With ωB97X-D3(BJ), we obtain for gaseous LaH(NMe2)2⁻ (doublet, anion of: bis(dimethylamido)hydridolanthanum) a Hirshfeld charge on the La atom of 0.12 e, a Hirshfeld charge on the lone H on the central La of -0.32 e, a Hirshfeld charge on each dimethylamido ligand of -0.40 e, a Hirshfeld spin population on the La atom of 0.92, a Hirshfeld spin population on the lone H on the central La of 0.01 and a Hirshfeld spin population on each dimethylamido ligand of 0.03.

With HSE06 ΔSCF, we obtain for an O atom (bonded to 3 Al at 1.79 to 2.19 Å and 1 Hf at 2.34 Å; 2.4 Å from the defect's centre; 1.5 Å into the amorphous Al2O3 from the interface) at an O vacancy (charge +2; 0.3 Å into the amorphous Al2O3 from the interface) in a stack of amorphous Al2O3 with an amorphous HfO2 overlayer (remark: atoms' shifts narrowly missed their lab check; one small model of the interface; includes a wider rearrangement of the stack; atoms move off their sites; the defect has rebonded away from its first site) a core-level O 1s binding-energy shift (relative to the mean line inside the amorphous Al2O3 without the defect) of 0.82 eV.

Calculations on Ca on Ga's site next to Mn on Ga's site in wurtzite GaN (P63mc) (charge -1, spin 2, about Cs symmetry, nucleus: Mn with 4 N at 1.87 to 2.04 Å, part of the defect and with the most spin) with r2SCAN on HSE06 geometries yield a net spin on the atom (in its Voronoi cell) of 3.682 electrons.

Calculations on ZrB2 (P6/mmm) (AlB2-type, uniaxial tension along [2-1-10], other stress components relaxed) with r²SCAN yield a true tensile stress (at 1% tensile strain) of 5.28 GPa, a true tensile stress (at 2.5% tensile strain) of 12.6 GPa, a true tensile stress (at 5% tensile strain) of 23.5 GPa, a true tensile stress (at 7.5% tensile strain) of 32.7 GPa and a true tensile stress (at 10% tensile strain) of 40.3 GPa.

With harmonic transition-state theory on rev-vdW-DF2, we obtain for the reaction RuO(EtCp)* → RuO* + (EtCp)* on Ru(10-15) (remark: this method missed its lab check on barriers; an adsorbate's ring lies on the surface, and has nearly left its metal; the barrier may be too low, as DFT didn't follow the whole path) a log10 of the forward rate constant in s⁻¹ (200 °C) of 8.8, a log10 of the forward rate constant in s⁻¹ (300 °C) of 9.6 and a log10 of the forward rate constant in s⁻¹ (400 °C) of 10.1.

With a mean-field microkinetic model on r2SCAN+rVV10//rev-vdW-DF2 (worse than guessing on published processes), we obtain for the thermal ALD cycle for NiSi2 on the Si-terminated (111) face of NiSi2 (first half-cycle Ni(C3H5)Cp, second half-cycle SiH3N(CH3)2) (doses: 10 Pa for 2 s then 100 Pa for 10 s, with 5 s purges) (remark: this model missed its lab check; growth from the precursor alone may be false; the model has no sink for the precursor's carbon, so any that stays limits growth; a dose's limit may be the assumed depth at some temperatures) a lowest temperature of the ALD window (scanned from 50 to 400 °C) of 175 °C.

With DD-PBE0 on HSE06 geometries, we obtain for tantalum at the hafnium position (Ta_Hf) in ferroelectric orthorhombic HfO2 (charge -1, spin 1, about C1 symmetry, nucleus: O with 2 Hf at 2.08 Å and 1 Ta at 2.12 Å, 2.12 Å from the atom with the most spin) (remark: the electron may be partly the host's own) an isotropic ¹⁷O hyperfine coupling a of 3.72 MHz, an axial ¹⁷O hyperfine coupling b (A∥ = a + 2b) of 1.16 MHz, a quadrupole coupling eQVzz/h of ¹⁷O of 2.02 MHz and a net spin on the atom (in its Voronoi cell) of 0.068 electrons.

With ωB97M-V/C-PCM//B3LYP-D4 with no outer waters and a literature proton hydration energy, we obtain for the aqueous equilibrium [Fe(C3H3O4)(H2O)5]⁺ ⇌ [Fe(C3H2O4)(H2O)4] + H2O + H⁺ (ligand, in any protonation state: malonate) (remark: the same calculation in ωB97M-V/SMD missed its lab check) a pKa at 25 °C of 1.9.

Calculations on the reaction O-TiF3* + H2O → O-TiF2(OH)* + HF (co-reactant's ligand exchange; following O-H* + TiF4 → O-TiF3* + HF; the grafted Ti is bonded to one O and one OH of the surface) on hydroxylated anatase TiO2(001) surface with a terminal OH density of 4.7 nm⁻² (A = 1.28 nm² per surface cell) with r2SCAN+rVV10 (remark: not checked against measurements) yield an adsorption energy before reaction (negative if bound) of -0.76 eV, a reaction energy (from the separated reactants to the separated products) of 0.46 eV, a reaction energy (from the separated reactants to the separated products, at the best site found) of 0.12 eV, a reaction energy (from the separated reactants to the adsorbed products, before desorption) of 0.01 eV and a desorption energy of the gaseous product of 0.45 eV.

With TASK on r2SCAN geometries, we obtain for InN (P63mc) with Ge on 2.78% of the In sites (8.9×10²⁰ cm⁻³) (periodic array of neutral dopants, at the undoped r2SCAN lattice, no spin-orbit coupling) (remark: the same calculation in HSE06 missed its lab check) a calculated change in the band gap on doping (between the host-like band edges) of -0.071 eV.

With GGA-PBEsol, we obtain for antipolar orthorhombic (Pbca) ZrO2 with Y on 12.5% of the cation sites and compensating vacancies on 3.12% of the O sites (clamped to the polar phase's (111) plane at 0% biaxial strain, in its own lowest orientation, one quasi-random Zr28Y4O62 cell) (remark: not checked against measurements) a shortest edge of the pseudocubic cell of 5.074 Å, a middle edge of the pseudocubic cell of 5.139 Å and a longest edge of the pseudocubic cell of 5.242 Å.

With HSE06 ΔSCF on r2SCAN geometries, we obtain for F on C's site next to a vacancy of Si in 4H-SiC (P63mc) (4H polytype, charge -3, on the Si site with 4 C at 1.88 to 1.89 Å and the C site with 4 Si at 1.88 to 1.90 Å, atom: Si with 1 F at 1.62 Å and 3 C at 1.83 to 1.88 Å, 1.6 Å from the defect) (remark: such values missed their lab check; the frozen core may make Si's shifts 10 to 20% too large) a core-level Si 2p binding-energy shift (relative to the same site in the perfect crystal) of -0.21 eV and a core-level Si 2p binding-energy shift (relative to the mean over Si's sites in the perfect crystal) of -0.23 eV.

Calculations on an F atom (bonded to 2 In of the surface; one of 2 alike) of reacted ClF3 (split into Cl (on In and P), 2 × F (on In) and F (on P)) on InP(110) (clean surface) (areal coverage of 0.68 per square nanometer) with r2SCAN ΔSCF on r2SCAN+rVV10 geometries (remark: not checked against measurements; other products may be lower) yield a core-level F 1s binding-energy shift (relative to F bonded to Cl in gaseous ClF3, a mean over 3 such atoms) of -4.14 eV, an initial-state part of the F 1s shift (relative to F bonded to Cl in gaseous ClF3, a mean over 3 such atoms) of -2.12 eV and a final-state (screening) part of the F 1s shift (relative to F bonded to Cl in gaseous ClF3, a mean over 3 such atoms) of -2.02 eV.

With rev-vdW-DF2, we obtain for the band of the antisymmetric Hf-Cl stretch of Cl bonded to Hf (one mode per cell) at the reacting site after the step HfCl4 → HfCl3* + Cl* on bare InAs(110) surface with no adsorbates (in-plane cell area of 1.6 nm²) (remark: not checked against measurements; the product may have lower forms) an infrared intensity (per cell, field normal to the surface) of 0.0 km/mol.

With rev-vdW-DF2//r2SCAN+rVV10, we obtain for the removal of one surface atom as SiBr3(g) on Si(111)(2×2) + 15.6 Br/nm², adsorbed on the bare adatom–rest-atom surface (surface area of 1.53 nm² per cell) (remark: not checked against measurements; a rebuilt layer, which a real surface needn't reach; an upper bound) a removal energy (at the easiest site found, with any ligands taken from the surface) of 1.92 eV.

With DD-r2SCAN, we obtain for a complex of an oxygen-site vacancy and carbon at the silicon position (V_O–C_Si) in quartz (SiO2) (P3221) (total spin moment of 0 μB in the +2 charge state and 1 μB in the +1 charge state, with a metastable structure in the +2 charge state) (remark: one charge is never the lowest (negative U); other motions may carry the capture; the carrier changes its orbital on the way; one vibration describes it poorly; such barriers missed their lab check, and real ones can be far lower) a Marcus capture barrier (electron capture at charge +2) of 0.90 eV.

Calculations on a Ga atom (neighbours O at 1.82, 1.86 and 1.87 Å; nearest metal Ga at 2.80 Å; 1.78 Å from the defect) at an O vacancy with one H 3.6 Å away (charge 0; as H on metal; the missing O was bonded to 2 Ga and 1 Zn; the metals nearest to the vacant site are Ga at 1.6 Å, Ga at 1.8 Å, Zn at 2.1 Å, Ga at 3.2 Å and Ga at 3.3 Å) in gallium zinc oxide (amorphous, 2 Ga per 1 Zn) with r²SCAN (remark: not checked against measurements; a learned potential made the glass; this method's Ga and In couplings were 30 to 70% too small in two measured radicals; the isotropic part lacks core polarization; this form is never the stable one in HSE06) yield an isotropic ⁶⁹Ga hyperfine coupling of 800 MHz, a principal ⁶⁹Ga hyperfine value (smallest in size) of 747 MHz, a principal ⁶⁹Ga hyperfine value (middle in size) of 749 MHz and a principal ⁶⁹Ga hyperfine value (largest in size) of 903 MHz.

Calculations on gaseous Zr(OH) (name: hydroxozirconium) with binary-encounter-Bethe (BEB) theory on G0W0 levels//ωB97X-D3(BJ) (remark: not checked against measurements) yield a total electron-impact ionization cross section at 50 eV of 9.22 Å², a total electron-impact ionization cross section at 70 eV of 9.03 Å², a total electron-impact ionization cross section at 100 eV of 8.37 Å², a total electron-impact ionization cross section at 200 eV of 6.35 Å², a total electron-impact ionization cross section at 500 eV of 3.65 Å² and a total electron-impact ionization cross section at 1000 eV of 2.20 Å².

Calculations on the reaction CH2NH2* → CH2* + NH2* on Co/Si-terminated CoSi2(110) with harmonic transition-state theory on rev-vdW-DF2 (remark: this method missed its lab check on barriers) yield a log10 of the forward rate constant in s⁻¹ (200 °C) of 3.6, a log10 of the forward rate constant in s⁻¹ (300 °C) of 5.3, a log10 of the forward rate constant in s⁻¹ (400 °C) of 6.6 and a log10 of the backward rate constant in s⁻¹ (300 °C, per site at unit coverages) of -3.1.

Calculations on SiFI3 on ZrSi2(021) (axes c < a < b), Si termination with r2SCAN+rVV10//rev-vdW-DF2 (remark: the same calculation in rev-vdW-DF2 missed its lab check on binding energies; some starts fell apart, so it may be short-lived) yield a harmonic free energy of adsorption at 10 Pa (200 °C) of 0.61 eV, a harmonic free energy of adsorption at 10 Pa (300 °C) of 0.87 eV and a harmonic free energy of adsorption at 10 Pa (400 °C) of 1.13 eV.

Calculations on the transition state in the aqueous oxidation of the Si-H bond of Si(GeH3)(SiH3)2-H (a cluster model of SiGe) by peracetic acid (3 further explicit waters, etchant at 1 mol/L, one-step oxidation; at this point: Si-O forms, H-O forms, Si-H breaks, O-O breaks and H transfer) with B3LYP-D4/C-PCM yield a Si-H distance (bond to the leaving group) of 1.558 Å, a magnitude of the imaginary frequency of 579 cm-1, a Si-O distance (forming bond) of 1.833 Å and an angle between the forming bond and the bond to the leaving group of 62 degrees.

With RPBE, we obtain for a single Cu adatom on Al(111) with Ru in a quarter of its top layer (remark: not checked against measurements; a lower site was missed; a lower site may have been missed; the adatom is metastable, as it's lower once it enters or rearranges the surface; the adatom is partly embedded, or the surface buckles under it; the added element's arrangement is assumed) a hopping diffusion barrier in the easiest direction of 0.212 eV and a barrier for exchange with a surface atom of 0.000 eV.

With r2SCAN molecular dynamics, we obtain for the recoil ejection of SiHCl from the surface of dimerized Si0.5Ge0.5(100) (2×1) precovered with one H per dimer atom and loaded with an additional 3.3 HCl per nm² (single trajectory, recoil energy 5.953 eV, whole SiHCl group kicked along the outward surface normal, 2 Si–Ge bonds to the surface, group's Si atom 3.49 Å below the topmost atom, 1.22 nm² cell, 0 K) a kinetic energy of the SiHCl along the normal (at 244 fs) of 0.35 eV.

With r²SCAN, we obtain for a complex of an oxygen-site vacancy and gallium at the zinc position (V_O–Ga_Zn) in zincite (ZnO) (total spin moment of 0 μB in the +3 charge state and 1 μB in the +2 charge state, with a metastable structure in the +2 charge state) (remark: one charge is never the lowest (negative U); the pair isn't bound at some charges; from an extrapolated curve; such values missed their lab check) a relaxation energy (charge +2, from the geometry of charge +3) of 0.74 eV and a Huang Rhys factor (charge +2, from the geometry of charge +3) of 44.